DFT results

According to PBEsol, a 2D form of ZrSn2S6 has an ionization potential of 6.61 eV.

According to PBE, a neutral Sb_Te center (next to 3 Ge and 3 Te) in hexagonal GST-124 (28-atom cell) has a mean outward NN displacement Δr around the defect of -0.074 Å and a displacement d_max of the most displaced host atom of 0.176 Å.

At the WC level, the BaSn(100) surface (Cmcm, #63) (10.7 Å film) shows a N(E) within ~0.2 eV of EF of 0.952 states/eV per atom.

Experiment gives Si (Fd-3m) a band gap of 1.11 eV (cubic). According to HSE06, diamond cubic elemental silicon (Fd-3m, #227) has a theoretical widest DOS gap near the Fermi level EF of 1.225 eV and a theoretical gap between the highest occupied and lowest unoccupied levels of 1.225 eV.

At the SevenNet-l3i5+D3(BJ) (machine-learned potential) level, La2LuYO6 (Pm) shows an average volume per atom of 14.6 Å3/atom.

At the PBE level, the lutetium orthotantalate(001) surface (P2/c, #13) (10.5 Å film) shows an average nearest-neighbor distance ⟨dNN⟩ of 1.941 Å, a slab thickness d between the centres of the outermost atoms of 9.592 Å and a minimum interatomic distance of 1.828 Å.

According to r2SCAN, Ti3CN2 (Cmmm, #65) has a theoretical energy band gap of 0.00 eV.

At the SevenNet-l3i5 (machine-learned potential) level, a neutral V_N center (next to 1 Al and 3 Ga) in GaAl2N3 (P3m1, #156) (24-atom cell, from the pure elements) shows an E_f of 4.43 eV.

At the PBE level, a neutral N interstitial in Mo3CrN4 (P-3m1) (32-atom cell) (remark: doubtful) shows a N(E) within ~0.4 eV of EF of 0.428 states/eV per atom, a net spin magnetic moment per cell of 0.082 μ_B, a largest local magnetic moment (spin contribution) of 1.686 μ_B and a spin polarization around the Fermi energy of 1.88 %.

At the r2SCAN level, GeSn2Si3N8 (Pm, #6) shows an electron effective mass of 0.34 mₑ.

Experimentally, ZnS (phase not stated) has an electron affinity of 3.9 eV (300 K). At the r2SCAN level, the 4H-zinc monosulfide(11-20) surface (P6_3mc, #186) (9.5 Å film) shows an electron affinity of 3.23 eV.

At the PBE level, the L11 CoPt(11-20) surface (R-3m, #166) (6.8 Å film) shows a surface energy per unit area of 1.99 J m-2.